formula  symmetry  system  functional  remark  result
ReAl₆  Cmcm, orthorhombic  r2SCAN structure, axes b < a < c  HSE06  -  areal ballistic conductance for transport normal to the (111) plane 0.246 ×10¹⁵ S/m²
quicksilver  R3̄m, rhombohedral  r2SCAN structure  LAK  the lattice has imaginary phonons at 295 K in one or more functionals  areal ballistic conductance for transport normal to the (0001) plane 0.625 ×10¹⁵ S/m²; areal ballistic conductance for transport normal to the (101̄0) plane 0.501 ×10¹⁵ S/m²; areal ballistic conductance for transport normal to the (112̄0) plane 0.489 ×10¹⁵ S/m²; areal ballistic conductance for transport normal to the (101̄1) plane 0.531 ×10¹⁵ S/m²